Calculated properties

## reaction (Cp)* → cyclo[CCHCHCHCH]* + H* on Ni-terminated δ-Ni2Si(100) (axes b < a < c) precovered with 15.3 Si per nm², surface cell area 1.05 nm²
harmonic transition-state theory on optB88-vdW//rev-vdW-DF2 results
remark: the same calculation in rev-vdW-DF2 missed its lab check on clean surfaces' barriers; the surface itself rearranges; the barrier may be too high, as the path starts above the reactants' lowest state
log10 of the forward rate constant in s⁻¹ (200 °C): -1.8
log10 of the forward rate constant in s⁻¹ (300 °C): 1.0
log10 of the forward rate constant in s⁻¹ (400 °C): 3.0

## excess fluorine atom in a-Ru80P20, no ZPVE, mean of per-cell values
PBEsol on rescaled r2SCAN geometries results
remark: not checked against measurements; a most stable site has a host atom moved to another place, and a lower one may have been missed; leaves out a cell with no converged saddle; for H in metallic glasses such barriers are mostly above the measured ones; a learned potential made the glass
activation energy of diffusion: 2.01 eV

## amorphous SiO2 surface with 4.1 OH groups per nm², band of the O-H stretch of weakly hydrogen-bonded OH bonded to Si (one mode per cell) at the reacting site before the step O-H* + O-HfI3* → (O)2HfI2* + HI (earlier: HfI4 binds at O-H and loses I as HI), cell area 1.5 nm²
rev-vdW-DF2 results
remark: such values missed their lab check in r2SCAN+rVV10; one small patch, and a learned potential made the glass
harmonic wavenumber: 3497 cm-1

## Pca2₁ ZrO2 with 6.25% Nb on cation sites and 3.12% N on anion sites, zero external stress, one special quasi-random Zr30Nb2O62N2 cell, domain-wall-free switching with interchange of the spacer and polar layers
r2SCAN results
remark: not checked against measurements
energy of the reversed state relative to the start, with the dopants left in place: 3.0 meV per formula unit
spontaneous polarization (half the charge switched along c): 51.9 μC/cm²

## gaseous FeI, name: iron monoiodide
G0W0@ωB97X-D3(BJ)//ωB97X-D3(BJ) results
remark: not checked against measurements; a ground state's spin is unsure
binding energy of occupied level 1 (counted from the highest, with levels of like energy grouped): 7.8 eV
binding energy of occupied level 2 (counted from the highest, with levels of like energy grouped): 9.7 eV
binding energy of occupied level 3 (counted from the highest, with levels of like energy grouped): 10.4 eV
binding energy of occupied level 4 (counted from the highest, with levels of like energy grouped): 11.0 eV
binding energy of occupied level 5 (counted from the highest, with levels of like energy grouped): 11.3 eV
binding energy of occupied level 6 (counted from the highest, with levels of like energy grouped): 13.4 eV

## Ir(111) with one fcc-bound O atom per four top-layer Ir atoms (2×2 periodicity), Br atom (in Br3Ti; bonded to Ti) of reacted TiBr4 (split into Br3Ti (on Ir and O) and Br (on Ir)), surface coverage 0.98 nm⁻²
RPBE ΔSCF on r2SCAN+rVV10 geometries results
remark: not checked against measurements; other products may be lower
core-level Br 3d5/2 binding-energy shift (relative to Br bonded to Ti in gaseous TiBr4, after adding the adsorbate-free surface's work function): -2.39 eV

## a-Ga2O3, O atom (bonded to 3 Ga; 2.76 Å from the defect) at interstitial H (charge -1; as H on metal; nearest metals Ga at 1.5 Å, Ga at 2.5 Å, Ga at 2.8 Å, Ga at 3.2 Å and Ga at 3.4 Å)
r2SCAN results
remark: not checked against measurements; a learned potential made the glass; usually not the lowest form at this charge; without the cell's charged background, about 0.2 eV higher per unit of positive charge; with the core hole its sign may differ
initial-state O 1s binding-energy shift (relative to its element's mean in the defect-free film): 0.15 eV
initial-state O 1s binding-energy shift (relative to the same atom without the defect): -0.24 eV

## zincblende Ge0.5Si0.5 [#216], S-for-Ge substitution, ordered structure, neutral charge state
PBEsol (partly with r2SCAN force constants) + T-matrix and Boltzmann transport results
remark: the same calculation in r2SCAN missed its lab check; rough, as its electronic state depends on the k-points; the real, disordered material conducts heat much less well; the force constants are rough
lattice thermal conductivity at 300 K (1e17 defects/cm³): 106 W/(m K)
lattice thermal conductivity at 300 K (1e18 defects/cm³): 92.2 W/(m K)
lattice thermal conductivity at 300 K (1e19 defects/cm³): 61.6 W/(m K)
lattice thermal conductivity at 300 K (1e20 defects/cm³): 26.9 W/(m K)

## gaseous BCl2(hmds), name: (bis(trimethylsilyl)amino)dichloroborane
r2SCAN-D4//ωB97X-D3(BJ) results
remark: not checked against measurements; the ion is at best metastable
anion vertical detachment energy: 1.64 eV

## α-Al2O3 [R-3c], Ca on Al's site next to Si on Al's site, charge -1, spin 1/2, about C1 symmetry, nucleus: Ca with 6 O at 2.06 to 2.29 Å, part of the defect, 3.1 Å from the atom with the most spin
DD-PBE0 on HSE06 geometries results
remark: this charge is never the stable one; the isotropic part lacks core polarization
isotropic ⁴³Ca hyperfine coupling a: -0.02 MHz
axial ⁴³Ca hyperfine coupling b (A∥ = a + 2b): -0.10 MHz

## 2H-MoSe2, Pt-for-Mo substitution
HSE06 results
distance from the Pt atom to its nearest neighbour, Se (charge -2): 2.41 Å
displacement of the Pt atom from the lattice site (charge -2): 0.70 Å

## OH-saturated 4H-SiC(0001), each outermost Si carrying one OH, ordered monolayer of the silanetriol C6H3F5O3Si (O-H* + R-Si(OH)3 → O-Si(OH)2R* + H2O, R = pentafluorophenyl)
r2SCAN+rVV10 on rev-vdW-DF2 geometries results
remark: not checked against measurements; on the hexagonally stacked one of this polytype's two terraces; the silanes aren't cross-linked; a small difference, which magnifies errors
reaction energy per added molecule (on going from 3.05 to 3.49 per nm², negative if favourable): 1.5 eV
reaction energy per added molecule (on going from 3.49 to 4.07 per nm², negative if favourable): 2.5 eV

## the aqueous cleavage of the Si-O bond of Si(OSiH3)(OH)2-OH (a cluster model of SiO2) by H3PO4 with H3O⁺, 3 further explicit waters, etchant at 1 mol/L, its parts already together, a second alternative to the lowest path found, associative path
ωB97M-V/C-PCM//B3LYP-D4 results
remark: this method missed its lab check
Gibbs energy barrier at 25 °C (largest rise from the reactants or any minimum reached first): 73.2 kJ/mol

## amorphous indium gallium zinc oxide with an atomic ratio of In:Ga:Zn = 1:3:2, O atom (bonded to 3 Ga; 2.96 Å from the defect) at an O vacancy (charge 0; the missing O was bonded to 1 In and 2 Ga; nearest metals Ga at 1.8 Å, In at 1.8 Å, Ga at 2.8 Å, Ga at 3.3 Å and Zn at 3.3 Å)
r2SCAN results
remark: such values missed their lab check; a learned potential made the glass
quadrupole coupling C_Q of ¹⁷O: 4.89 MHz
field-gradient asymmetry η: 0.33

## a single N adatom on bare InAs(110)
rev-vdW-DF2 results
remark: the same calculation in r2SCAN+rVV10 missed its lab check on barriers; the adatom is metastable, as it's lower once it enters or rearranges the surface; it may sink or react before it hops
hopping diffusion barrier in the easiest direction: 0.852 eV

## thermal atomic layer deposition of Mo on Mo(111) from Mo(CO)6 and O3, with Mo(CO)6 dosed first, doses: 10 Pa for 2 s then 100 Pa for 10 s, with 5 s purges
a mean-field microkinetic model on RPBE//rev-vdW-DF2 (worse than guessing on published processes) results
remark: this model missed its lab check; the model has no sink for the precursor's carbon, so any that stays limits growth; saturation is unsure, as dense layers rebuild the surface; unlimited, CVD-like growth from an endless supply of gas, with solid Mo2C favoured
net Mo growth per cycle (400 °C): 36000 atoms/nm²

## monoclinic HfO2, Ti-for-Hf substitution adjacent to a Mg-for-Hf substitution, charge -1, spin 1/2, about C1 symmetry, nucleus: Hf with 7 O at 2.03 to 2.23 Å, 2.17 Å from the atom with the most spin
PBEsol on HSE06 geometries results
remark: this charge is never the stable one
net spin on the atom (in its Voronoi cell): -0.010 electrons

## polar Pca2₁ ZrO2 with cation-site fractions of 6.25% Ca and 6.25% Mo, 0 GPa, Zr28Ca2Mo2O64 quasirandom supercell, single configuration
r2SCAN results
remark: not checked against measurements
mean optical permittivity: 5.15

## amorphous SiBCN with 8 at.% H (Si28B24N54C8H10 model), reaction B-C + CH3OH → B-OCH3 + H-C of one molecule with one B-C bond, lowest among the bonds of this kind examined
r2SCAN on r2SCAN+rVV10 geometries results
remark: barely checked against measurements; the glass is a bond-switching model; this glass's gap and easiest reactions may be those of defects; probably about 0.2 eV too low, to judge by coupled cluster on molecules; the molecule may have easier ways to react
transition-state energy (relative to the free gas and the empty glass): 1.27 eV

## O diffusion along the Σ5 (210)[001] symmetric tilt grain boundary in fcc Au
RPBE results
remark: the same calculation in r2SCAN missed its lab check
segregation energy from its most stable site in bulk Au (negative if bound): -0.45 eV

## h-BN [#194], N antisite on the B site adjacent to a Mg-for-B substitution, at the measured lattice, charge +2, spin 1/2, about C1 symmetry, nucleus: N with 3 B at 1.43 to 1.45 Å, 2.4 Å from the atom with the most spin
HSE06 results
principal ¹⁴N hyperfine value (smallest in size): 4.44 MHz
principal ¹⁴N hyperfine value (middle in size): 4.70 MHz
principal ¹⁴N hyperfine value (largest in size): 12.5 MHz
core-polarization part of the isotropic ¹⁴N hyperfine coupling: -2.48 MHz

## dissociation of SiH3CH3* into SiH2CH3* and H* on the Si-terminated C54 TiSi2(111) surface precovered with 15.4 F atoms/nm², surface cell area 1.36 nm²
rev-vdW-DF2 results
remark: this method missed its lab check on clean surfaces' barriers; the surface itself rearranges; the layer rearranges into a lower form than its reference; the layer has a lower arrangement that the search missed; counts from the reactant's rearranged layer; the top may be too high, as its layer is in a higher form than the reactant's; may include a further rebuilding of the surface
activation barrier from the adsorbed reactant: 2.00 eV

## reaction Mo(N(CH3)2)4* + H* → Mo(N(CH3)2)3* + HN(CH3)2* on Si-terminated Mo5Si3(110)
rev-vdW-DF2 results
remark: this method missed its lab check; a lower path, on which other bonds change too, may exist; a much lower path may exist
activation barrier from the separately adsorbed reactants: 1.98 eV

## W(110) with one threefold-site O atom per two top-layer W atoms (2×1 periodicity), N atom (in C6H18HfN3; bonded to 2 C and Hf; one of 2 alike) of the adsorbed product of the step Hf(NMe2)4 → Hf(NMe2)3* + NMe2*, surface coverage 0.88 nm⁻²
PBEsol ΔSCF on r2SCAN+rVV10 geometries results
remark: not checked against measurements; the product may have lower forms; the hole is probably overscreened in this small cell
core-level N 1s binding-energy shift (relative to N bonded to 2 C and Hf in gaseous Hf(NMe2)4, after adding the adsorbate-free surface's work function): 0.19 eV